Calculated properties

argutite (GeO2), point defect Cd_Ge, charge -2, atom: O with 2 Ge at 1.79 to 1.80 Å and 1 Cd at 2.14 Å, 2.1 Å from the defect by r2SCAN ΔSCF (remark: such values missed their lab check) → ΔBE(O 1s) vs. defect-free bulk -1.69 eV, initial-state contribution to the O 1s core-level shift relative to the perfect crystal -1.85 eV, final-state contribution to the O 1s core-level shift relative to the perfect crystal 0.16 eV
uncovered (111) face of rhodium, O atom (bonded to C; O-C 1.18 Å; one of 4 alike) of intact adsorbed dicobalt hexacarbonyl tert-butylacetylene, coverage = 1.01/nm2 by r2SCAN ΔSCF on r2SCAN+rVV10 geometries (remark: not checked against measurements; partly dissociated, with a bond stretched by over 18%; at best metastable, as a reacted form is lower) → ΔEB(O 1s) + Φ(adsorbate-free surface), relative to gaseous Co2(CO)6(HC≡CtBu), O bonded to C -3.46 eV, initial-state part of the O 1s shift (relative to O bonded to C in gaseous CCTBA, after adding the adsorbate-free surface's work function) -0.85 eV, final-state (screening) part of the O 1s shift (relative to O bonded to C in gaseous CCTBA, after adding the adsorbate-free surface's work function) -2.61 eV
uncovered (111) face of platinum, O atom (in CO; bonded to C; one of 2 alike) of the adsorbed product of the step Co(C5H5)(CO)* → Co(C5H5)* + CO* (earlier: CoCp(CO)2 dissociates at its bond to CO), coverage = 0.94/nm2 by r2SCAN ΔSCF on r2SCAN+rVV10 geometries (remark: not checked against measurements; the program warned about the relaxation's electronic state; the product may have lower forms) → EB(O 1s) plus adsorbate-free surface work function, minus EB of O bonded to C in gaseous CoCp(CO)2 -2.85 eV, initial-state part of the O 1s shift (relative to O bonded to C in gaseous CoCp(CO)2, after adding the adsorbate-free surface's work function) 0.21 eV, final-state (screening) part of the O 1s shift (relative to O bonded to C in gaseous CoCp(CO)2, after adding the adsorbate-free surface's work function) -3.06 eV
gaseous tetrakis(isocyanato)silane (Si(NCO)4), O atom (bonded to C; one of 4 alike), in the isolated-molecule limit by all-electron r2SCAN ΔSCF on r2SCAN+rVV10 geometries → O 1s core-level shift with respect to O bound to 2 H atoms in gaseous H2O 0.24 eV
amorphous HfO2/amorphous Al2O3 heterostructure, O atom (bonded to 3 Hf at 2.04 to 2.26 Å; 4.1 Å from the defect's centre; 4.2 Å into the amorphous HfO2 from the interface) at an O vacancy (charge +2; 0.5 Å into the amorphous HfO2 from the interface) in a stack by r2SCAN ΔSCF on HSE06 geometries (remark: atoms' shifts narrowly missed their lab check; one small model of the interface; includes a wider rearrangement of the stack; atoms move off their sites) → ΔEB(O 1s) referenced to the average line position inside the a-HfO2 layer without the defect 0.63 eV
amorphous Al2O3/amorphous In3GaZn2O8 heterostructure, O atom (bonded to 1 Zn at 1.94 Å, 1 Ga at 1.99 Å and 1 In at 2.19 Å; 3.1 Å from the defect's centre; 2.7 Å into the amorphous In3GaZn2O8 from the interface) at an O vacancy with added N (charge -1; 0.1 Å into the amorphous In3GaZn2O8 from the interface) in a stack by r2SCAN ΔSCF on HSE06 geometries (remark: atoms' shifts narrowly missed their lab check; one small model of the interface) → ΔEB(O 1s) referenced to the average line position inside the a-In3GaZn2O8 layer without the defect -0.21 eV
amorphous HfO2 with 6.7 F per nm², O atom (bonded to C, and to Hf of the surface; accepting an H bond from O) of intact adsorbed hexafluoroacetylacetone (enol), coverage 0.84 per nm² by PBEsol ΔSCF on r2SCAN+rVV10 geometries (remark: not checked against measurements; one small patch, and a learned potential made the glass; the surface is metastable, as it has a lower form; a bond of the surface opens) → ΔEB(O 1s) vs. O bonded to C in gas-phase Hhfac -1.68 eV
amorphous oxide of In and Zn in the atomic ratio 2:1, O atom (neighbours Zn at 1.93 Å (which has 4 O), Zn at 2.02 Å (4 O), Zn at 2.06 Å (4 O), In at 2.14 Å (5 O)), defect-free quenched configuration #8 by LAK ΔSCF on r2SCAN geometries (remark: not checked against measurements; a learned potential made the glass) → ΔEB(O 1s) with respect to the pristine-film O average 0.44 eV
amorphous HfO2 between Ti3AlC(001) electrodes, O atom (bonded to 1 Ti at 1.98 Å and 2 Hf at 2.02 to 2.06 Å; 4.1 Å from the defect's centre; 2.0 Å into the amorphous HfO2 from the electrode's outer plane) at O on C's site (2.0 Å into the electrode from the electrode's outer plane) in a stack by r2SCAN ΔSCF (remark: atoms' shifts narrowly missed their lab check; one small model of the interface; the stack's own moments are left out) → ΔEB(O 1s) relative to the same atom in the defect-free system 0.07 eV
orthorhombic Hf0.5Zr0.5O2(100)/amorphous SiO2 stack, O atom (bonded to 2 Si at 1.62 to 1.64 Å with an angle of 114°; 2.5 Å from the defect's centre; 4.4 Å into the amorphous SiO2 from the interface) at an O vacancy (charge 0; 5.7 Å into the amorphous SiO2 from the interface) in a stack by PBEsol ΔSCF on HSE06 geometries (remark: atoms' shifts narrowly missed their lab check; one small model of the interface; the alloy is an ordered stand-in) → ΔEB(O 1s) relative to the same atom in the defect-free system -0.34 eV, initial-state component of the O 1s CLS vs. the same atom in the defect-free cell -0.09 eV, final-state component of the O 1s CLS vs. the same atom in the defect-free cell -0.25 eV
amorphous oxide of Ga and Zn in the atomic ratio 1:2, O atom (neighbours Zn at 1.95 Å (which has 3 O), Zn at 1.99 Å (4 O), Ga at 2.06 Å (5 O), Zn at 2.11 Å (5 O); 2.63 Å from the defect) at an O vacancy (charge +2; the missing O was bonded to 4 Zn; nearest metals Zn at 2.2 Å, Zn at 2.6 Å, Zn at 2.8 Å, Ga at 3.1 Å and Zn at 3.3 Å) by LAK ΔSCF on r2SCAN geometries (remark: not checked against measurements; a learned potential made the glass; includes a lasting rearrangement of the glass; without the cell's charged background, about 0.2 eV higher per unit of positive charge) → ΔEB(O 1s) with respect to the pristine-film O average 0.05 eV
amorphous In-Zn oxide (In:Zn = 1:2), O atom (neighbours Zn at 1.95 Å (which has 4 O), Zn at 1.96 Å (4 O), In at 2.09 Å (5 O), Zn at 2.14 Å (4 O)), defect-free, quenched sample 7 by HSE06 ΔSCF on r2SCAN geometries (remark: not checked against measurements; a learned potential made the glass) → ΔEB(O 1s) with respect to the pristine-film O average 0.27 eV
4H-SiC, Ga_Si–O_C pair, 4H polytype, charge -1, on the C site with 4 Si at 1.89 Å and the Si site with 4 C at 1.89 to 1.90 Å, atom: O with 2 Si at 1.67 to 1.68 Å and 1 Ga at 2.25 Å, part of the defect by r2SCAN ΔSCF (remark: such values missed their lab check) → O 1s core-level shift with respect to O_C in the +2 charge state -3.22 eV, initial-state component of the O 1s XPS chemical shift, referenced to oxygen substituting for carbon in the +2 charge state -3.73 eV, final-state relaxation contribution to the O 1s BE shift (reference: O on the C sublattice at charge +2) 0.51 eV
monoclinic HfO2(001) between TiN(111) electrodes, O atom (bonded to 4 Hf at 2.09 to 2.29 Å; 2.4 Å from the defect's centre; 3.8 Å into the monoclinic HfO2(001) from the electrode's outer plane) at an O vacancy (4.5 Å into the monoclinic HfO2(001) from the electrode's outer plane) in a stack by LAK ΔSCF on r2SCAN geometries (remark: atoms' shifts narrowly missed their lab check; one small model of the interface; the shift's zero is unsure by a few tenths of an eV) → O 1s core-level shift relative to the mean binding energy 3 to 5.5 Å from the metal in defect-free monoclinic HfO2(001) 0.57 eV
metal-insulator-metal stack (amorphous Al2O3, TiN(001) electrodes), O atom (bonded to 3 Al at 1.77 to 1.88 Å; 2.4 Å from the defect's centre; 3.7 Å into the amorphous Al2O3 from the electrode's outer plane) at an O vacancy (2.2 Å into the amorphous Al2O3 from the electrode's outer plane) in a stack by r2SCAN ΔSCF (remark: atoms' shifts narrowly missed their lab check; one small model of the interface; the stack has a lower, rebuilt form) → ΔEB(O 1s) relative to the same atom in the defect-free system -0.11 eV
β-Ga2O3 (space group C2/m), S on O's site, charge +4, on the O site with 3 Ga at 1.84 to 1.94 Å, atom: O with 1 S at 1.58 Å and 1 Ga at 1.98 Å, 1.6 Å from the defect by HSE06 ΔSCF on r2SCAN geometries (remark: such values missed their lab check; metastable, as the same atoms form a lower defect) → oxygen 1s core-electron binding energy minus its value at the same site in the defect-free lattice 3.66 eV, O 1s BE shift referenced to the mean over O sites in the pristine host 3.43 eV